Relaxed structures from a DFT study of CH3CH2O adsorbed on Ir(111) precovered with 1.9 (EtCp) per nm²

They can include metastable forms and reference structures, such as a clean host or a free molecule. Learned potentials proposed many of the starting structures, and made any amorphous part.

A slab (C23H32Ir150O), relaxed in rev-vdW-DF2 with the first 100 atoms held:
206
Lattice="13.643 0 0 -6.8215 11.8152 0 0 0 30" pbc="T T F"
Ir 1.364 0.788 6
Ir 4.093 0.788 6
Ir 6.821 0.788 6
Ir 9.55 0.788 6
Ir 12.279 0.788 6
Ir 0 3.151 6
Ir 2.729 3.151 6
Ir 5.457 3.151 6
Ir 8.186 3.151 6
Ir 10.914 3.151 6
Ir -1.364 5.514 6
Ir 1.364 5.514 6
Ir 4.093 5.514 6
Ir 6.822 5.514 6
Ir 9.55 5.514 6
Ir -2.729 7.877 6
Ir 0 7.877 6
Ir 2.729 7.877 6
Ir 5.457 7.877 6
Ir 8.186 7.877 6
Ir -4.093 10.24 6
Ir -1.364 10.24 6
Ir 1.364 10.24 6
Ir 4.093 10.24 6
Ir 6.822 10.24 6
Ir 0 0 8.228
Ir 2.729 0 8.228
Ir 5.457 0 8.228
Ir 8.186 0 8.228
Ir 10.914 0 8.228
Ir -1.364 2.363 8.228
Ir 1.364 2.363 8.228
Ir 4.093 2.363 8.228
Ir 6.822 2.363 8.228
Ir 9.55 2.363 8.228
Ir -2.729 4.726 8.228
Ir 0 4.726 8.228
Ir 2.729 4.726 8.228
Ir 5.457 4.726 8.228
Ir 8.186 4.726 8.228
Ir -4.093 7.089 8.228
Ir -1.364 7.089 8.228
Ir 1.364 7.089 8.228
Ir 4.093 7.089 8.228
Ir 6.821 7.089 8.228
Ir -5.457 9.452 8.228
Ir -2.729 9.452 8.228
Ir 0 9.452 8.228
Ir 2.729 9.452 8.228
Ir 5.457 9.452 8.228
Ir 0 1.575 10.456
Ir 2.729 1.575 10.456
Ir 5.457 1.575 10.456
Ir 8.186 1.575 10.456
Ir 10.914 1.575 10.456
Ir -1.364 3.938 10.456
Ir 1.364 3.938 10.456
Ir 4.093 3.938 10.456
Ir 6.822 3.938 10.456
Ir 9.55 3.938 10.456
Ir -2.729 6.301 10.456
Ir 0 6.301 10.456
Ir 2.729 6.301 10.456
Ir 5.457 6.301 10.456
Ir 8.186 6.301 10.456
Ir -4.093 8.665 10.456
Ir -1.364 8.665 10.456
Ir 1.364 8.665 10.456
Ir 4.093 8.665 10.456
Ir 6.821 8.665 10.456
Ir -5.457 11.027 10.456
Ir -2.729 11.027 10.456
Ir 0 11.027 10.456
Ir 2.729 11.027 10.456
Ir 5.457 11.027 10.456
Ir 1.364 0.788 12.684
Ir 4.093 0.788 12.684
Ir 6.821 0.788 12.684
Ir 9.55 0.788 12.684
Ir 12.279 0.788 12.684
Ir 0 3.151 12.684
Ir 2.729 3.151 12.684
Ir 5.457 3.151 12.684
Ir 8.186 3.151 12.684
Ir 10.914 3.151 12.684
Ir -1.364 5.514 12.684
Ir 1.364 5.514 12.684
Ir 4.093 5.514 12.684
Ir 6.822 5.514 12.684
Ir 9.55 5.514 12.684
Ir -2.729 7.877 12.684
Ir 0 7.877 12.684
Ir 2.729 7.877 12.684
Ir 5.457 7.877 12.684
Ir 8.186 7.877 12.684
Ir -4.093 10.24 12.684
Ir -1.364 10.24 12.684
Ir 1.364 10.24 12.684
Ir 4.093 10.24 12.684
Ir 6.822 10.24 12.684
Ir 0.004 0.001 14.893
Ir 2.729 0.005 14.91
Ir 8.189 0.008 14.902
Ir 10.918 0.021 14.918
Ir 1.375 2.376 14.941
Ir 4.081 2.359 14.912
Ir 6.824 2.36 14.903
Ir 9.554 2.363 14.914
Ir 12.268 2.353 14.907
Ir 0.011 4.721 14.911
Ir 2.717 4.724 14.939
Ir 5.452 4.738 14.904
Ir 8.195 4.723 14.899
Ir 10.898 4.715 14.894
Ir -1.365 7.088 14.89
Ir 1.385 7.077 14.906
Ir 4.098 7.083 14.911
Ir 6.805 7.075 14.912
Ir 9.547 7.089 14.882
Ir 2.736 9.449 14.9
Ir 5.452 9.446 14.9
Ir -5.456 9.464 14.897
Ir -2.727 9.479 14.909
Ir 0.003 9.456 14.888
Ir -1.378 11.811 14.899
Ir -0.036 1.563 17.048
Ir 5.481 1.585 17.046
Ir 4.115 3.922 17.047
Ir 6.807 3.946 17.044
Ir -1.367 3.955 17.033
Ir -4.086 8.63 17.047
Ir 6.847 8.68 17.049
Ir -2.726 6.323 17.067
Ir -0.025 6.325 17.061
Ir 8.209 6.313 17.061
Ir -1.351 8.657 17.067
Ir 1.337 8.681 17.052
Ir -5.467 11.001 17.145
Ir 0.007 11.008 17.067
Ir 2.72 11.003 17.054
Ir 5.468 11.025 17.068
Ir 8.166 1.549 17.153
Ir 2.734 1.577 17.226
Ir 1.324 3.947 17.177
Ir 4.102 8.691 17.151
Ir 10.924 1.549 17.335
Ir 9.538 3.967 17.258
Ir 2.716 6.316 17.25
Ir 5.501 6.318 17.291
Ir -2.711 10.991 17.323
C 2.008 0.969 19.233
C 8.663 1.861 19.196
O 1.217 3.836 19.203
C 4.129 8.096 19.197
C -4.965 11.302 19.19
C 4.177 0.043 19.339
C 3.4 1.313 19.293
C 10.98 2.435 19.343
C 8.806 3.348 19.252
C 10.198 3.701 19.309
C 3.374 5.828 19.299
C 4.856 5.824 19.317
C 2.938 7.195 19.267
C 5.324 7.187 19.317
C 10.064 1.322 19.357
C -3.57 10.751 19.352
H -0.766 4.371 19.473
H -1.393 8.86 19.545
H 1.223 1.647 19.573
H 8.005 3.987 19.629
H -3.924 8.65 19.619
H 5.433 11.243 19.564
H 3.779 2.242 19.723
H 10.579 4.626 19.746
H 2.781 4.988 19.667
H 0.387 5.69 19.672
H 1.982 7.543 19.665
H 6.885 8.62 19.679
H 2.922 11.038 19.686
H 5.174 0.004 19.781
H 7.892 1.411 19.837
H 11.972 2.397 19.794
H 5.415 4.995 19.758
H 4.119 8.985 19.839
H -5.738 10.863 19.836
C 0.252 4.598 19.874
H 7.388 6.938 19.859
C 6.556 7.634 20.063
C -3.397 9.475 20.143
C 10.265 0.069 20.178
C -1.973 9.051 20.469
C 4.886 11.511 20.49
H 12.251 0.524 20.971
H -1.437 9.821 21.045
H 9.72 0.241 21.129
H -1.972 8.12 21.055
H -3.957 9.629 21.089
H 4.927 10.649 21.172
C 0.316 4.313 21.368
H 0.131 3.246 21.569
C 6.295 7.718 21.574
H 1.307 4.57 21.772
H 5.47 8.409 21.804
H -0.443 4.905 21.902
H 6.028 6.731 21.982
H 7.192 8.075 22.102

A slab (C23H32Ir150O), relaxed in rev-vdW-DF2 with the first 100 atoms held:
206
Lattice="13.643 0 0 -6.8215 11.8152 0 0 0 30" pbc="T T F"
Ir 1.364 0.788 6
Ir 4.093 0.788 6
Ir 6.821 0.788 6
Ir 9.55 0.788 6
Ir 12.279 0.788 6
Ir 0 3.151 6
Ir 2.729 3.151 6
Ir 5.457 3.151 6
Ir 8.186 3.151 6
Ir 10.914 3.151 6
Ir -1.364 5.514 6
Ir 1.364 5.514 6
Ir 4.093 5.514 6
Ir 6.822 5.514 6
Ir 9.55 5.514 6
Ir -2.729 7.877 6
Ir 0 7.877 6
Ir 2.729 7.877 6
Ir 5.457 7.877 6
Ir 8.186 7.877 6
Ir -4.093 10.24 6
Ir -1.364 10.24 6
Ir 1.364 10.24 6
Ir 4.093 10.24 6
Ir 6.822 10.24 6
Ir 0 0 8.228
Ir 2.729 0 8.228
Ir 5.457 0 8.228
Ir 8.186 0 8.228
Ir 10.914 0 8.228
Ir -1.364 2.363 8.228
Ir 1.364 2.363 8.228
Ir 4.093 2.363 8.228
Ir 6.822 2.363 8.228
Ir 9.55 2.363 8.228
Ir -2.729 4.726 8.228
Ir 0 4.726 8.228
Ir 2.729 4.726 8.228
Ir 5.457 4.726 8.228
Ir 8.186 4.726 8.228
Ir -4.093 7.089 8.228
Ir -1.364 7.089 8.228
Ir 1.364 7.089 8.228
Ir 4.093 7.089 8.228
Ir 6.821 7.089 8.228
Ir -5.457 9.452 8.228
Ir -2.729 9.452 8.228
Ir 0 9.452 8.228
Ir 2.729 9.452 8.228
Ir 5.457 9.452 8.228
Ir 0 1.575 10.456
Ir 2.729 1.575 10.456
Ir 5.457 1.575 10.456
Ir 8.186 1.575 10.456
Ir 10.914 1.575 10.456
Ir -1.364 3.938 10.456
Ir 1.364 3.938 10.456
Ir 4.093 3.938 10.456
Ir 6.822 3.938 10.456
Ir 9.55 3.938 10.456
Ir -2.729 6.301 10.456
Ir 0 6.301 10.456
Ir 2.729 6.301 10.456
Ir 5.457 6.301 10.456
Ir 8.186 6.301 10.456
Ir -4.093 8.665 10.456
Ir -1.364 8.665 10.456
Ir 1.364 8.665 10.456
Ir 4.093 8.665 10.456
Ir 6.821 8.665 10.456
Ir -5.457 11.027 10.456
Ir -2.729 11.027 10.456
Ir 0 11.027 10.456
Ir 2.729 11.027 10.456
Ir 5.457 11.027 10.456
Ir 1.364 0.788 12.684
Ir 4.093 0.788 12.684
Ir 6.821 0.788 12.684
Ir 9.55 0.788 12.684
Ir 12.279 0.788 12.684
Ir 0 3.151 12.684
Ir 2.729 3.151 12.684
Ir 5.457 3.151 12.684
Ir 8.186 3.151 12.684
Ir 10.914 3.151 12.684
Ir -1.364 5.514 12.684
Ir 1.364 5.514 12.684
Ir 4.093 5.514 12.684
Ir 6.822 5.514 12.684
Ir 9.55 5.514 12.684
Ir -2.729 7.877 12.684
Ir 0 7.877 12.684
Ir 2.729 7.877 12.684
Ir 5.457 7.877 12.684
Ir 8.186 7.877 12.684
Ir -4.093 10.24 12.684
Ir -1.364 10.24 12.684
Ir 1.364 10.24 12.684
Ir 4.093 10.24 12.684
Ir 6.822 10.24 12.684
Ir 0.005 0.001 14.895
Ir 2.729 0.006 14.91
Ir 8.189 0.009 14.902
Ir 10.92 0.021 14.919
Ir 1.376 2.378 14.943
Ir 4.08 2.357 14.91
Ir 6.824 2.358 14.903
Ir 9.556 2.364 14.914
Ir 12.269 2.353 14.909
Ir 0.012 4.719 14.912
Ir 2.721 4.718 14.928
Ir 5.459 4.739 14.909
Ir 8.195 4.723 14.899
Ir 10.902 4.715 14.899
Ir -1.365 7.088 14.889
Ir 1.378 7.087 14.892
Ir 4.1 7.09 14.904
Ir 6.8 7.081 14.909
Ir 9.546 7.088 14.883
Ir 5.444 9.443 14.908
Ir -5.458 9.463 14.899
Ir -2.726 9.48 14.91
Ir 0.003 9.457 14.887
Ir 2.746 9.451 14.912
Ir -1.377 11.813 14.9
Ir 5.483 1.581 17.047
Ir 4.119 3.922 17.05
Ir 6.807 3.945 17.047
Ir -1.355 3.956 17.039
Ir -4.092 8.63 17.049
Ir -0.034 1.568 17.051
Ir -2.725 6.325 17.067
Ir -0.017 6.329 17.062
Ir 2.716 6.312 17.113
Ir 8.209 6.313 17.055
Ir -1.348 8.658 17.069
Ir 1.333 8.683 17.051
Ir 6.846 8.678 17.05
Ir -5.467 11 17.148
Ir 0.005 11.012 17.067
Ir 2.722 11.015 17.055
Ir 5.471 11.036 17.068
Ir 8.169 1.548 17.155
Ir 2.731 1.58 17.226
Ir 1.349 3.96 17.185
Ir 10.927 1.554 17.344
Ir 9.542 3.97 17.255
Ir 5.486 6.288 17.293
Ir 4.092 8.686 17.272
Ir -2.71 10.993 17.323
C 2.006 0.978 19.233
C 8.664 1.865 19.198
C 8.799 3.352 19.247
O 1.374 3.948 19.203
C 3.178 6.562 19.171
C -4.962 11.309 19.192
C 4.178 0.059 19.338
C 3.398 1.326 19.292
C 10.976 2.453 19.347
C 10.189 3.715 19.307
C 4.548 5.981 19.268
C 3.379 8.039 19.266
C 4.786 8.325 19.312
C 10.067 1.335 19.367
C 5.536 7.029 19.353
C -3.564 10.763 19.352
H -0.652 4.254 19.525
H -1.374 8.887 19.549
H 1.219 1.652 19.578
H 7.989 3.981 19.62
H 0.339 5.707 19.627
H -3.901 8.66 19.619
H 3.77 2.258 19.718
H 10.567 4.642 19.744
H 4.708 4.977 19.672
H 2.602 8.695 19.661
H 3.044 11.03 19.672
H 5.544 11.486 19.723
H 5.175 0.022 19.779
H 7.893 1.415 19.839
H 11.966 2.421 19.801
H 2.395 6.099 19.778
H 7.503 7.731 19.84
H 5.216 9.221 19.756
H -5.732 10.866 19.839
C 0.345 4.613 19.879
H 7.309 5.984 19.959
C -3.384 9.489 20.145
C 10.284 0.093 20.201
C 6.805 6.941 20.166
C -1.957 9.075 20.472
C 4.906 11.646 20.613
H -1.426 9.849 21.048
H 9.663 0.219 21.11
H -1.95 8.145 21.06
H -3.947 9.638 21.09
H 12.147 0.678 21.178
H 4.971 10.757 21.258
C 0.493 4.402 21.379
H 0.434 3.33 21.627
H 1.464 4.78 21.732
C 6.519 7.077 21.668
H -0.307 4.931 21.92
H 6.037 8.04 21.898
H 5.85 6.276 22.019
H 7.452 7.022 22.247

A slab (C23H32Ir150O), relaxed in rev-vdW-DF2 with the first 100 atoms held:
206
Lattice="13.643 0 0 -6.8215 11.8152 0 0 0 30" pbc="T T F"
Ir 1.364 0.788 6
Ir 4.093 0.788 6
Ir 6.821 0.788 6
Ir 9.55 0.788 6
Ir 12.279 0.788 6
Ir 0 3.151 6
Ir 2.729 3.151 6
Ir 5.457 3.151 6
Ir 8.186 3.151 6
Ir 10.914 3.151 6
Ir -1.364 5.514 6
Ir 1.364 5.514 6
Ir 4.093 5.514 6
Ir 6.822 5.514 6
Ir 9.55 5.514 6
Ir -2.729 7.877 6
Ir 0 7.877 6
Ir 2.729 7.877 6
Ir 5.457 7.877 6
Ir 8.186 7.877 6
Ir -4.093 10.24 6
Ir -1.364 10.24 6
Ir 1.364 10.24 6
Ir 4.093 10.24 6
Ir 6.822 10.24 6
Ir 0 0 8.228
Ir 2.729 0 8.228
Ir 5.457 0 8.228
Ir 8.186 0 8.228
Ir 10.914 0 8.228
Ir -1.364 2.363 8.228
Ir 1.364 2.363 8.228
Ir 4.093 2.363 8.228
Ir 6.822 2.363 8.228
Ir 9.55 2.363 8.228
Ir -2.729 4.726 8.228
Ir 0 4.726 8.228
Ir 2.729 4.726 8.228
Ir 5.457 4.726 8.228
Ir 8.186 4.726 8.228
Ir -4.093 7.089 8.228
Ir -1.364 7.089 8.228
Ir 1.364 7.089 8.228
Ir 4.093 7.089 8.228
Ir 6.821 7.089 8.228
Ir -5.457 9.452 8.228
Ir -2.729 9.452 8.228
Ir 0 9.452 8.228
Ir 2.729 9.452 8.228
Ir 5.457 9.452 8.228
Ir 0 1.575 10.456
Ir 2.729 1.575 10.456
Ir 5.457 1.575 10.456
Ir 8.186 1.575 10.456
Ir 10.914 1.575 10.456
Ir -1.364 3.938 10.456
Ir 1.364 3.938 10.456
Ir 4.093 3.938 10.456
Ir 6.822 3.938 10.456
Ir 9.55 3.938 10.456
Ir -2.729 6.301 10.456
Ir 0 6.301 10.456
Ir 2.729 6.301 10.456
Ir 5.457 6.301 10.456
Ir 8.186 6.301 10.456
Ir -4.093 8.665 10.456
Ir -1.364 8.665 10.456
Ir 1.364 8.665 10.456
Ir 4.093 8.665 10.456
Ir 6.821 8.665 10.456
Ir -5.457 11.027 10.456
Ir -2.729 11.027 10.456
Ir 0 11.027 10.456
Ir 2.729 11.027 10.456
Ir 5.457 11.027 10.456
Ir 1.364 0.788 12.684
Ir 4.093 0.788 12.684
Ir 6.821 0.788 12.684
Ir 9.55 0.788 12.684
Ir 12.279 0.788 12.684
Ir 0 3.151 12.684
Ir 2.729 3.151 12.684
Ir 5.457 3.151 12.684
Ir 8.186 3.151 12.684
Ir 10.914 3.151 12.684
Ir -1.364 5.514 12.684
Ir 1.364 5.514 12.684
Ir 4.093 5.514 12.684
Ir 6.822 5.514 12.684
Ir 9.55 5.514 12.684
Ir -2.729 7.877 12.684
Ir 0 7.877 12.684
Ir 2.729 7.877 12.684
Ir 5.457 7.877 12.684
Ir 8.186 7.877 12.684
Ir -4.093 10.24 12.684
Ir -1.364 10.24 12.684
Ir 1.364 10.24 12.684
Ir 4.093 10.24 12.684
Ir 6.822 10.24 12.684
Ir 2.731 0.007 14.892
Ir 5.457 0.021 14.905
Ir 8.184 0.03 14.899
Ir 13.629 0.002 14.937
Ir -1.347 2.355 14.906
Ir 1.363 2.362 14.909
Ir 4.095 2.352 14.932
Ir 6.821 2.363 14.912
Ir 9.536 2.356 14.909
Ir -2.727 4.741 14.919
Ir 0.016 4.712 14.908
Ir 2.715 4.712 14.917
Ir 5.464 4.715 14.899
Ir 8.184 4.726 14.915
Ir -4.09 7.09 14.909
Ir -1.385 7.074 14.904
Ir 1.363 7.08 14.881
Ir 4.1 7.081 14.889
Ir 6.831 7.082 14.895
Ir -2.745 9.444 14.908
Ir -5.443 9.452 14.917
Ir -0.008 9.456 14.897
Ir 2.73 9.454 14.882
Ir 5.461 9.462 14.914
Ir 4.115 11.81 14.915
Ir -1.377 3.945 17.045
Ir 9.586 3.918 17.042
Ir 4.093 3.983 17.041
Ir -1.324 8.676 17.046
Ir 6.799 8.662 17.049
Ir 0.004 10.989 17.043
Ir 2.72 11.004 17.047
Ir 2.735 1.559 17.126
Ir 10.906 1.573 17.056
Ir 6.81 3.96 17.137
Ir 0.023 6.324 17.055
Ir 2.725 6.325 17.079
Ir 5.447 6.314 17.067
Ir 8.164 6.309 17.14
Ir 4.066 8.645 17.072
Ir 1.364 8.665 17.07
Ir -5.443 11.005 17.052
Ir -2.739 11.036 17.059
Ir -0.019 1.577 17.241
Ir 5.425 11.006 17.192
Ir 5.453 1.564 17.273
Ir 8.223 1.56 17.294
Ir 1.363 3.974 17.315
Ir -2.708 6.295 17.281
Ir -4.098 8.701 17.294
C 0.886 1.233 19.24
C 2.255 1.823 19.179
C 6.835 3.391 19.185
C 8.662 6.584 19.19
O 5.389 11.095 19.197
C 6.118 1.107 19.316
C -0.092 2.282 19.303
C 5.661 2.469 19.266
C 8.026 2.492 19.275
C 2.038 3.302 19.289
C 10.048 6.02 19.272
C -2.641 7.097 19.313
C 8.853 8.064 19.282
C 7.617 1.11 19.354
C 0.628 3.595 19.366
C -3.39 8.393 19.354
H 0.682 0.218 19.586
H -1.085 2.149 19.738
H 4.712 2.805 19.68
H 8.977 2.842 19.684
H 2.791 3.967 19.72
H 10.237 5.027 19.686
H 8.075 8.71 19.694
H 5.939 9.165 19.738
H 4.193 9.457 19.658
H 5.551 0.288 19.762
H 3.022 1.366 19.819
H 6.815 4.278 19.83
H 7.893 6.142 19.834
H -1.646 7.022 19.756
H -1.811 9.765 19.826
H 1.243 10.872 19.811
H 9.445 0.153 19.937
H -0.991 4.891 19.875
H -3.44 10.457 19.928
H 0.603 5.655 19.966
C 5.16 9.934 19.953
C 8.366 0.065 20.147
C 0.054 4.724 20.185
C -2.845 9.554 20.152
C 5.156 10.296 21.431
H 4.377 11.043 21.644
C 8.101 0.216 21.653
C 0.111 4.407 21.686
C -2.874 9.26 21.659
H 6.128 10.72 21.729
H 7.029 0.114 21.884
H -0.442 3.485 21.922
H -2.273 8.37 21.904
H 8.431 1.201 22.017
H 1.15 4.272 22.022
H -3.902 9.079 22.008
H 4.962 9.402 22.043
H -2.465 10.108 22.229
H 1.82 11.259 22.22
H -0.332 5.226 22.273

A slab (C23H32Ir150O), relaxed in rev-vdW-DF2 with the first 100 atoms held:
206
Lattice="13.643 0 0 -6.8215 11.8152 0 0 0 30" pbc="T T F"
Ir 1.364 0.788 6
Ir 4.093 0.788 6
Ir 6.821 0.788 6
Ir 9.55 0.788 6
Ir 12.279 0.788 6
Ir 0 3.151 6
Ir 2.729 3.151 6
Ir 5.457 3.151 6
Ir 8.186 3.151 6
Ir 10.914 3.151 6
Ir -1.364 5.514 6
Ir 1.364 5.514 6
Ir 4.093 5.514 6
Ir 6.822 5.514 6
Ir 9.55 5.514 6
Ir -2.729 7.877 6
Ir 0 7.877 6
Ir 2.729 7.877 6
Ir 5.457 7.877 6
Ir 8.186 7.877 6
Ir -4.093 10.24 6
Ir -1.364 10.24 6
Ir 1.364 10.24 6
Ir 4.093 10.24 6
Ir 6.822 10.24 6
Ir 0 0 8.228
Ir 2.729 0 8.228
Ir 5.457 0 8.228
Ir 8.186 0 8.228
Ir 10.914 0 8.228
Ir -1.364 2.363 8.228
Ir 1.364 2.363 8.228
Ir 4.093 2.363 8.228
Ir 6.822 2.363 8.228
Ir 9.55 2.363 8.228
Ir -2.729 4.726 8.228
Ir 0 4.726 8.228
Ir 2.729 4.726 8.228
Ir 5.457 4.726 8.228
Ir 8.186 4.726 8.228
Ir -4.093 7.089 8.228
Ir -1.364 7.089 8.228
Ir 1.364 7.089 8.228
Ir 4.093 7.089 8.228
Ir 6.821 7.089 8.228
Ir -5.457 9.452 8.228
Ir -2.729 9.452 8.228
Ir 0 9.452 8.228
Ir 2.729 9.452 8.228
Ir 5.457 9.452 8.228
Ir 0 1.575 10.456
Ir 2.729 1.575 10.456
Ir 5.457 1.575 10.456
Ir 8.186 1.575 10.456
Ir 10.914 1.575 10.456
Ir -1.364 3.938 10.456
Ir 1.364 3.938 10.456
Ir 4.093 3.938 10.456
Ir 6.822 3.938 10.456
Ir 9.55 3.938 10.456
Ir -2.729 6.301 10.456
Ir 0 6.301 10.456
Ir 2.729 6.301 10.456
Ir 5.457 6.301 10.456
Ir 8.186 6.301 10.456
Ir -4.093 8.665 10.456
Ir -1.364 8.665 10.456
Ir 1.364 8.665 10.456
Ir 4.093 8.665 10.456
Ir 6.821 8.665 10.456
Ir -5.457 11.027 10.456
Ir -2.729 11.027 10.456
Ir 0 11.027 10.456
Ir 2.729 11.027 10.456
Ir 5.457 11.027 10.456
Ir 1.364 0.788 12.684
Ir 4.093 0.788 12.684
Ir 6.821 0.788 12.684
Ir 9.55 0.788 12.684
Ir 12.279 0.788 12.684
Ir 0 3.151 12.684
Ir 2.729 3.151 12.684
Ir 5.457 3.151 12.684
Ir 8.186 3.151 12.684
Ir 10.914 3.151 12.684
Ir -1.364 5.514 12.684
Ir 1.364 5.514 12.684
Ir 4.093 5.514 12.684
Ir 6.822 5.514 12.684
Ir 9.55 5.514 12.684
Ir -2.729 7.877 12.684
Ir 0 7.877 12.684
Ir 2.729 7.877 12.684
Ir 5.457 7.877 12.684
Ir 8.186 7.877 12.684
Ir -4.093 10.24 12.684
Ir -1.364 10.24 12.684
Ir 1.364 10.24 12.684
Ir 4.093 10.24 12.684
Ir 6.822 10.24 12.684
Ir 2.73 0 14.892
Ir 5.46 0.003 14.896
Ir 8.194 0.02 14.922
Ir -1.34 2.344 14.932
Ir 4.079 2.343 14.949
Ir 1.365 2.367 14.879
Ir 6.821 2.363 14.914
Ir 9.542 2.354 14.905
Ir -2.738 4.741 14.914
Ir -0.008 4.743 14.889
Ir 2.736 4.733 14.884
Ir 5.472 4.72 14.911
Ir 8.175 4.714 14.902
Ir -4.078 7.075 14.902
Ir -1.369 7.095 14.909
Ir 1.359 7.093 14.892
Ir 4.091 7.116 14.916
Ir 6.819 7.09 14.897
Ir -2.712 9.441 14.911
Ir 2.74 9.445 14.908
Ir 8.181 9.439 14.891
Ir -0.011 9.453 14.911
Ir 5.453 9.452 14.913
Ir 4.104 11.803 14.899
Ir 6.812 11.813 14.907
Ir -1.369 3.917 17.045
Ir 9.562 3.942 17.05
Ir 1.375 3.998 17.044
Ir -4.117 8.669 17.042
Ir 1.38 8.671 17.048
Ir -5.421 10.986 17.018
Ir 2.721 11.033 17.047
Ir 0.004 1.617 17.129
Ir 2.696 1.599 17.14
Ir 10.925 1.581 17.063
Ir 4.058 3.964 17.055
Ir 2.72 6.302 17.069
Ir 5.456 6.287 17.054
Ir 8.179 6.306 17.059
Ir -2.741 11.042 17.069
Ir -0.004 11.017 17.052
Ir 5.44 1.553 17.152
Ir 0.006 6.292 17.15
Ir 6.841 8.639 17.155
Ir 5.467 11.047 17.247
Ir 8.198 1.549 17.312
Ir 6.808 3.965 17.264
Ir -2.741 6.275 17.313
Ir 4.076 8.644 17.336
Ir -1.36 8.697 17.268
O 1.29 1.419 18.854
C 5.957 1.861 19.199
C -0.494 6.595 19.197
C 6.34 8.98 19.194
C 6.181 10.467 19.244
C 7.352 1.31 19.329
C 8.283 2.411 19.326
C 6.114 3.347 19.263
C 7.513 3.685 19.307
C -1.889 6.038 19.329
C -2.821 7.139 19.328
C -0.656 8.08 19.264
C -2.054 8.415 19.309
C 4.015 9.523 19.346
C 4.783 10.798 19.304
H 1.14 3.43 19.415
C 4.947 8.422 19.355
H 2.806 6.486 19.52
H -1.535 3.938 19.648
H 5.333 6.336 19.639
H 6.978 11.125 19.601
H 5.323 3.988 19.656
H 7.908 4.603 19.745
H 0.139 8.72 19.652
H -2.457 9.332 19.744
H 0.117 11.051 19.689
H 4.389 11.722 19.73
H 5.189 1.408 19.838
H 9.278 2.352 19.775
H 0.284 6.151 19.833
H -3.815 7.082 19.78
H 7.114 8.543 19.84
H 3.023 9.474 19.8
C 1.236 2.417 19.877
H 1.806 11.514 19.933
H 10.457 4.465 19.972
C 7.591 0.034 20.097
H 3.358 2.627 20.138
C -2.131 4.76 20.093
C 4.781 7.15 20.154
H 0.316 2.23 20.463
C 3.359 6.702 20.457
C 2.478 2.36 20.742
H 2.796 7.469 21.013
H 3.363 5.779 21.058
H 5.322 7.316 21.108
H 2.623 1.35 21.156
C 7.318 0.218 21.596
H 2.392 3.075 21.576
C -1.784 4.909 21.58
H -0.72 5.152 21.723
H 6.276 0.519 21.782
H 7.974 0.993 22.023
H -2.378 5.71 22.046
H -1.991 3.973 22.121
H 0.678 11.095 22.142
